gaseous Si2Br6⁻, doublet, anion of: hexabromodisilane | ωB97X-D3(BJ) | maximum Hirshfeld spin population ρs(Si) 0.30